Simulation summary

breakdown of CCO already adsorbed on rhodium (111) into CO* and adsorbed C by RPBE//rev-vdW-DF2 -> barrier height from the adsorbed reactant to the transition state 0.60 eV
the reaction Ru(cyclo[C(C(CH3)2)CHCHC(CH3)CHCH])* → Ru* + cyclo[C(C(CH3)2)CHCHC(CH3)CHCH]* on Ru(0001) by r²SCAN+rVV10//rev-vdW-DF2 (remark: the same calculation in rev-vdW-DF2 missed its lab check; the barrier may be too low, as DFT didn't follow the whole path) -> barrier height from the adsorbed reactant to the transition state 0.43 eV
NO* dissociation to N* and O* on the Mo(111) surface by optB88-vdW//rev-vdW-DF2 (remark: the same calculation in rev-vdW-DF2 missed its lab check) -> barrier height from the adsorbed reactant to the transition state 0.09 eV
CH3NH(a) → CH3N(a) + H(a) on the Ir(111) facet by RPBE//rev-vdW-DF2 -> barrier height from the adsorbed reactant to the transition state 0.97 eV